DFT results

CsRbK2BeAs2 in R3m by r2SCAN -> atomic volume 38 Å³ per atom
PbSn₄Te₅ in R3̄m by r2SCAN (remark: doubtful) -> electron band mass 0.13 m_0
ordered Mg₀.₂₅Zn₀.₇₅S₀.₂₅Se₀.₇₅ in Pmm2 by PET-MAD-S 1.6 (machine-learned potential) -> E_f -1.0 eV atom⁻¹
Co6CuRuAl4 in I4mm by r2SCAN (remark: doubtful: it relaxed to a cell whose proportions differ from the given one's by over 8%) -> magnetization M 0.8 μB per atom